At the r2SCAN level, LiHgSeH (space group R3̄m) shows a CBM effective mass of 0.16 m₀.
At the r2SCAN level, YCu₂BiO₂Se₂ (space group Cmm2) (chemically ordered, Cmm2) shows a CBM effective mass of 0.45 m₀.
According to r2SCAN, KAgHgS2 (space group C2/m) (-1.5% biaxial strain in the (010) plane) has a CBM effective mass of 0.21 m₀.
At the r2SCAN level, Ca₄SbAsBr₂ (space group I4̄m2) shows a CBM effective mass of 0.42 m₀.
At the r2SCAN level, K3BAs2 (space group C2/c) (remark: doubtful) shows a CBM effective mass of 0.62 m₀.
According to HLE17, carbon dioxide (space group Pbcn) (at 1 GPa) has a CBM effective mass of 0.99 m₀.
At the PBEsol level, Bi₂MoO₆ (space group Aea2) shows a CBM effective mass of 1.40 m₀.
According to LDA, Ag₃SO₄F (space group P4̄3m) ((001)-plane biaxial strain: -2.4%) has a CBM effective mass of 0.40 m₀.
At the r2SCAN-L level, anticotunnite lithium oxide (+0.75% uniaxial strain parallel to [001]) (remark: doubtful: the differences between the cells may be largely numerical noise or rounding) shows a CBM effective mass of 0.81 m₀.
According to optB86b-vdW, C₁₆H₂₂Br₆F₂As₂Sn (space group P1̄) has a CBM effective mass of 1.71 m₀.
At the HSE06 level, CaN₆ (space group Fddd) ((100)-plane biaxial strain: -1.2%) shows a CBM effective mass of 0.78 m₀.
According to TPSS, InGaAl₈As₄P₆ (space group Pm) (remark: doubtful) has a CBM effective mass of 0.34 m₀.
At the HSE06 level, Li₁₀Zn₄O₉ (space group P4₂/nmc) ((001)-plane biaxial strain: +1%) shows a CBM effective mass of 0.52 m₀.
At the GLLB-SC level, In₂CS (space group I4̄2d) ([110] axis strained by +4.5%, remaining dimensions unchanged) shows a CBM effective mass of 0.08 m₀.
At the rVV10 level, C3H6N8 (space group P-1) (+2% biaxial strain in the (001) plane, other dimensions held) (remark: doubtful) shows a CBM effective mass of 4.23 m₀.
According to r2SCAN, ThOF2 (space group Pmmn) (remark: doubtful) has a CBM effective mass of 2.89 m₀.
According to r2SCAN, NaBrF (space group I4/mmm) (at the lattice parameters of NaClF) has a CBM effective mass of 0.77 m₀.
According to r2SCAN, antimony pentachloride (space group P6₃/mmc) has a CBM effective mass of 0.56 m₀.
According to SOGGA, RbKAuAs (space group P21/m) has a CBM effective mass of 0.33 m₀.
According to r2SCAN, wolframite-type gallium tantalate (+3% biaxial (001) strain at constant perpendicular cell length) has a CBM effective mass of 0.93 m₀.
At the WC level, Cu₂CdSiSe₄ (space group I4̄2m) shows a CBM effective mass of 0.05 m₀.
At the r2SCAN level, Cs₂Ag₂HfSe₄ (space group C222) shows a CBM effective mass of 0.35 m₀.
According to PBEsol, CdZrSi₂O₇ (space group C2) has a CBM effective mass of 0.53 m₀.
According to SCAN+rVV10, ordered InP₀.₅As₀.₅ (space group R3̄m) has a CBM effective mass of 0.05 m₀.